compound; system; functional; remark; calculated smallest direct gap [eV]
PbBr2 (plumbous bromide); isolated sheet, bilayer, 0° twist, Br atop Pb; HSE06@PBE; -; 3.627
LaLuGeI2; isolated sheet, two monolayers stacked with a 180° twist, iodine above lutetium; hybrid DFT (HSE06); doubtful: the run may have ended in a false, metastable or unconverged electronic or spin state; 0.557
CdCl2 (cadmium dichloride); isolated sheet, parallel bilayer, Cl-on-Cl stacking; SCAN; -; 4.388
PtSe2 (platinum(IV) selenide); isolated sheet, bilayer, 0° twist, Se atop Pt; r²SCAN+rVV10; -; 1.343
SnSb2Se2Te2; sheet, two layers, parallel, Te over Te; HSE06@PBE; doubtful: the gap is so narrow that the bands may be crossed or inverted; 0.212
WSeTe; isolated sheet, untwisted bilayer, Se facing a hollow of the other layer; optB86b-vdW; -; 0.844
SnSb2Te4; isolated sheet, 180°-twisted bilayer with Te directly above non-interfacial Te; rVV10; -; 0.391
BiSbS3; sheet; PBE+D3(BJ); -; 1.244
ordered In0.5Ga0.5Se; isolated sheet, bilayer, 180° twist, Se above a hollow site; PBE0@PBE; -; 2.315
ScSbSeTe2; isolated sheet; PBE+D3(BJ); -; 1.178
InGaSTe; sheet; PBE+D3(BJ); -; 1.561
SnS2 (stannic sulfide); isolated sheet, parallel bilayer, S-on-S stacking; DFT (LDA); -; 1.659
InScSTe2; isolated sheet, 180°-twisted bilayer with S directly above non-interfacial Te; HSEsol; -; 1.703
SbNbC2; isolated sheet; HSE03; -; 2.048
CuI; sheet, two layers, parallel, I over I; PBE+D3(BJ); -; 1.865
BiSbSeTe2; sheet, two layers, turned 180°, Te over Te; HSE06@PBE; -; 0.790
CdI2 (cadmium diiodide); isolated sheet, bilayer, 0° twist, I atop Cd; HSE06@PBE; -; 3.260
ordered In0.5Ga0.5Te; isolated sheet, untwisted bilayer, Te facing a hollow of the other layer; MS2; -; 1.187
BiSbSe3; sheet, two layers, parallel, Se over a deeper Se; hybrid DFT (HSE06); -; 0.742
GeSe (germanium(II) selenide); isolated sheet, parallel bilayer, Ge-on-Ge stacking; DFT (r2SCAN); -; 2.071
PtSSe; sheet, two layers, turned 180°, Se over Se; hybrid DFT (HSE06); -; 1.750
ZrNBr (zirconium nitride bromide); isolated sheet, bilayer, 0° twist, Br atop Zr; DFT (LDA); -; 1.976
GaTe; sheet, two layers, parallel, Te over Te; PBE0@PBE; -; 2.808
InS (indium(II) sulfide); isolated sheet, bilayer, 180° twist, S above a hollow site; DFT (LDA); -; 1.225